Simulation summary

Calculations on orthorhombic ordered W$_{0.5}$Mo$_{0.5}$Si$_{2}$ (110) [No. 67] (thickness t = 7.9 Å) with PBE yield an average distance from each atom to its closest neighbor of 2.477 angstrom, a slab thickness between the outermost nuclei of 7.408 angstrom and a shortest interatomic distance of 2.360 angstrom.

With PBE, we obtain for orthorhombic iron tetraboride (001) (thickness t = 6.0 Å) (remark: doubtful) an average distance from each atom to its closest neighbor of 1.731 angstrom, a slab thickness between the outermost nuclei of 4.296 angstrom and a shortest interatomic distance of 1.632 angstrom.

With PBE+D3(BJ), we obtain for a sheet of 2H-PbI2 [P-3m1] (2 layers) an average distance from each atom to its closest neighbor of 3.242 angstrom, a vertical distance between the top and bottom atoms of 10.80 angstrom and a mean spacing of neighbouring layers of 7.003 angstrom.

Calculations on the (11-20) surface of LiFeN [P63mc] (5.9 Å film) with PBEsol (remark: doubtful) yield an average distance from each atom to its closest neighbor of 1.823 angstrom, a slab thickness between the outermost nuclei of 4.855 angstrom and a shortest interatomic distance of 1.705 angstrom.

Calculations on B1 lead(II) sulfide (110) (thickness t = 10.4 Å) with PBEsol yield an average distance from each atom to its closest neighbor of 2.831 angstrom, a slab thickness between the outermost nuclei of 8.123 angstrom and a shortest interatomic distance of 2.801 angstrom.

Calculations on the (11-20) surface of Zn4S3Se [P3m1] (7.6 Å film) with LDA yield an average distance from each atom to its closest neighbor of 2.260 angstrom, a slab thickness between the outermost nuclei of 6.353 angstrom and a shortest interatomic distance of 2.214 angstrom.

With PBE, we obtain for the (11-20) surface of Ga2Al2N3P [P3m1] (6.6 Å film) an average distance from each atom to its closest neighbor of 1.920 angstrom, a slab thickness between the outermost nuclei of 6.492 angstrom and a shortest interatomic distance of 1.799 angstrom.

With PBE, we obtain for tetragonal GaAl$_{2}$P$_{3}$ (100) [No. 119] (thickness t = 7.8 Å) an average distance from each atom to its closest neighbor of 2.350 angstrom, a slab thickness between the outermost nuclei of 6.266 angstrom and a shortest interatomic distance of 2.334 angstrom.

With PBE, we obtain for δ-hafnium mononitride (001) (thickness t = 20.4 Å) an average distance from each atom to its closest neighbor of 2.230 angstrom, a slab thickness between the outermost nuclei of 18.25 angstrom and a shortest interatomic distance of 2.125 angstrom.

Calculations on monoclinic Zn$_{3}$S$_{2}$Se (010) [No. 9] (thickness t = 17.2 Å) with LDA yield an average distance from each atom to its closest neighbor of 2.287 angstrom, a slab thickness between the outermost nuclei of 15.62 angstrom and a shortest interatomic distance of 2.217 angstrom.

With PBEsol, we obtain for orthorhombic NiCuZn$_{2}$ (110) [No. 47] (thickness t = 8.3 Å) an average distance from each atom to its closest neighbor of 2.490 angstrom, a slab thickness between the outermost nuclei of 6.551 angstrom and a shortest interatomic distance of 2.438 angstrom.

Calculations on a (010) slab of PtAuSn$_{8}$ (film thickness ~12 Å, plane indexed on the ordered lattice, Ge replacing the outermost Sn atoms) with PBE yield an average distance from each atom to its closest neighbor of 2.760 angstrom, a vertical distance between the top and bottom atoms of 8.373 angstrom and a nearest-neighbor distance between a substituted site and the rest of the film of 2.618 angstrom.

With PBE, we obtain for orthorhombic ordered NiGe$_{0.5}$Si$_{0.5}$ (010) [No. 31] (thickness t = 5.4 Å) an average distance from each atom to its closest neighbor of 2.355 angstrom, a slab thickness between the outermost nuclei of 4.633 angstrom and a shortest interatomic distance of 2.295 angstrom.

With PBE, we obtain for tetragonal EuAl$_{4}$ (100) [No. 139] (thickness t = 4.3 Å) an average distance from each atom to its closest neighbor of 2.797 angstrom, a slab thickness between the outermost nuclei of 2.512 angstrom and a shortest interatomic distance of 2.658 angstrom.

With PBE, we obtain for palladium (001) (thickness t = 7.9 Å) an average distance from each atom to its closest neighbor of 2.770 angstrom, a slab thickness between the outermost nuclei of 5.844 angstrom and a shortest interatomic distance of 2.770 angstrom.

With PBEsol, we obtain for the (11-20) surface of w-BN [P63mc] (10.2 Å film) an average distance from each atom to its closest neighbor of 1.511 angstrom, a slab thickness between the outermost nuclei of 8.817 angstrom and a shortest interatomic distance of 1.414 angstrom.

Calculations on a (001) film of FeB (about 7 Å thick, with Ga for the outermost B) with PBE yield an average distance from each atom to its closest neighbor of 2.051 angstrom, a vertical distance between the top and bottom atoms of 7.598 angstrom and a nearest-neighbor distance between a substituted site and the rest of the film of 2.350 angstrom.

With PBE, we obtain for the (100) surface of GeSc2Te4 [I-4m2] (5.9 Å film) an average distance from each atom to its closest neighbor of 2.783 angstrom, a slab thickness between the outermost nuclei of 3.758 angstrom and a shortest interatomic distance of 2.752 angstrom.

With PBEsol, we obtain for monoclinic Ti$_{5}$NbN$_{6}$ (100) [No. 12] (thickness t = 4.5 Å) an average distance from each atom to its closest neighbor of 2.049 angstrom, a slab thickness between the outermost nuclei of 3.003 angstrom and a shortest interatomic distance of 2.001 angstrom.

With PBEsol, we obtain for orthorhombic CoAuGeSi (100) [No. 31] (thickness t = 7.1 Å) an average distance from each atom to its closest neighbor of 2.297 angstrom, a slab thickness between the outermost nuclei of 6.166 angstrom and a shortest interatomic distance of 2.192 angstrom.

With r²SCAN, we obtain for tetragonal ordered ZnSe$_{0.5}$Te$_{0.25}$S$_{0.25}$ (100) [No. 121] (thickness t = 14.2 Å) an average distance from each atom to its closest neighbor of 2.361 angstrom, a slab thickness between the outermost nuclei of 12.11 angstrom and a shortest interatomic distance of 2.191 angstrom.

Calculations on orthorhombic Si$_{2}$P$_{2}$O (010) [No. 36] (thickness t = 12.7 Å) with PBE yield an average distance from each atom to its closest neighbor of 1.884 angstrom, a slab thickness between the outermost nuclei of 11.20 angstrom and a shortest interatomic distance of 1.667 angstrom.

Calculations on hexagonal ordered CuTe$_{0.5}$Se$_{0.5}$ (11$\bar{2}$0) [No. 187] (thickness t = 8.1 Å) with PBE yield an average distance from each atom to its closest neighbor of 2.496 angstrom, a slab thickness between the outermost nuclei of 7.591 angstrom and a shortest interatomic distance of 2.440 angstrom.

With PBE, we obtain for tetragonal ditantalum silicide (101) [No. 140] (thickness t = 9.8 Å) an average distance from each atom to its closest neighbor of 2.586 angstrom, a slab thickness between the outermost nuclei of 8.255 angstrom and a shortest interatomic distance of 2.531 angstrom.